Q: What does HSE06+D3 give for arsenic trisulfide (Pnma, No. 62)?
A: The calculated least direct gap is 1.88 eV, the density is 4.02 g/cm³ and the energy above competing phases is 36 meV/atom.
Experiment gives As2S3 (phase not stated) a smallest direct gap of 2.8 eV (single crystal, absorption) and a density of 3.43 g/cm³ (300 K).

Task: estimate the AMSET without the carriers' screening of phonons (r2SCAN's bands fitted to HSE06's, with spin-orbit coupling) result for K2CuTaSe4 (Fddd).
Answer: mobility of electrons at 600 K by AMSET 1 cm²/(V s), peak power factor with electrons at 600 K by AMSET 1.7 μW/(cm K²), Seebeck coefficient with 10¹⁹ electrons per cm³ at 600 K by AMSET -530 μV/K, peak figure of merit with electrons at 600 K for an assumed lattice 0.10, mobility of electrons at 600 K by AMSET along the second-best axis 1 cm²/(V s) and rate at which polar phonons scatter electrons in the pure crystal at 600 K 887.4 per ps

Task: estimate the r2SCAN+rVV10 result for YCu₂Si₂ (I4/mmm, No. 139).
Answer: ratio of the second-greatest to the greatest of the three principal plasma energies 1, share of sunlight that a flat surface absorbs 46 %, transmittance of daylight through a film 10 nm thick 28 %, plasmonic quality −ε1/ε2 at 633 nm 0.00, reflectance at 633 nm 53 % and contrast of the reflectance between polarisations at 633 nm 1 points

Q: What does r2SCAN+rVV10 give for a (131)-oriented Sc₃Bi₂Te surface (C2/m, No. 12)?
A: The surface energy is 0.59 J/m2.

Q: What does hybrid DFT (HSE06) give for monoclinic aluminum niobate?
A: The lattice thermal conductivity in its best direction at 300 K by the Boltzmann equation in HSE06 is 21.73 W/(m K).

Task: estimate the Boltzmann equation in r2SCAN result for AgCuAl₂S₄ (I4̄, No. 82) (temperature: 300).
Answer: mean lattice thermal conductivity at 300 K by the Boltzmann equation in r2SCAN 2.03 W/(m K), lattice thermal conductivity in its worst direction at 300 K by the Boltzmann equation in r2SCAN 1.80 W/(m K), ratio of the best direction's lattice thermal conductivity to the worst's at 300 K by the Boltzmann equation in r2SCAN 1.19, mean width of the phonons, as a share of their frequency, at 300 K by the Boltzmann equation in r2SCAN 3.35 % and share of the lattice thermal conductivity that is tunnelling between modes at 300 K by the Boltzmann equation in r2SCAN 7.11 %

Task: estimate the DFT (r2SCAN) result for CsHgIn6 (P4/mmm).
Answer: density 6.93 g/cm³, energy above competing phases 1 meV/atom, cohesive energy 2.12 eV/atom and states at Fermi level 0.31 per eV per atom

Q: What does Boltzmann equation in r2SCAN+rVV10 give for Mg3ZnSe4 (P-43m)?
A: The share of the lattice thermal conductivity that is tunnelling between modes at 300 K by the Boltzmann equation in r2SCAN is 1.02 %, the ratio of the best direction's lattice thermal conductivity to the worst's at 300 K by the Boltzmann equation in r2SCAN is 1.00, the lattice thermal conductivity in its worst direction at 300 K by the Boltzmann equation in r2SCAN is 15.57 W/(m K), the mean width of the phonons, as a share of their frequency, at 300 K by the Boltzmann equation in r2SCAN is 0.72 % and the mean lattice thermal conductivity in r2SCAN with dispersion forces at 300 K is 15.57 W/(m K).

Q: What does BSE on r2SCAN give for La2PtO4 (Cmce) (element: O, site: O2)?
A: The depth of the O K edge's first peak under the conduction band by the Bethe-Salpeter equation is 0.4 eV and the linear dichroism of the O K edge is 2.17 Mb.

Task: estimate the r2SCAN+rVV10 result for Sr₃Ge₂O₇ (P2₁/c, No. 14).
Answer: energy of formation -2.69 eV/atom

Q: What does DFT (r2SCAN) give for a (001)-oriented V₂Mn₃Al surface (Cmmm, No. 65)?
A: The surface energy is 1.98 J/m2.

Q: What does DFT (r2SCAN) give for a (310)-oriented LiNi₄O₅ surface (I4/m, No. 87)?
A: The work function is 4.59 eV.

Task: estimate the r2SCAN, from the Fermi surface result for Zr₂Ga₃ (Fdd2, No. 43).
Answer: mean plasma frequency 3.31 eV

Q: What does DFT (r2SCAN) give for MgSc₂S₃ (I4/mmm, No. 139)?
A: The least plasma energy over polarisations is 1.08 eV, the ratio of the second-greatest to the greatest of the three principal plasma energies is 1, the share of sunlight that a flat surface absorbs is 47 %, the transmittance of daylight through a film 200 nm thick is 0.00 %, the plasmonic quality −ε1/ε2 at 555 nm is 0.11 and the reflectance at 555 nm is 42 %.

Task: estimate the DFT (r2SCAN) result for Ti₆RhGa₅ (Immm, No. 71).
Answer: density 6.65 g/cm³, energy above competing phases 25 meV/atom, cohesive energy 4.55 eV/atom and states at Fermi level 0.63 per eV per atom

Task: estimate the DFT (r2SCAN) result for Nb₂InB (P6₃/mmc, No. 194).
Answer: density 7.83 g/cm³, energy above competing phases 19 meV/atom, cohesive energy 5.84 eV/atom and states at Fermi level 0.25 per eV per atom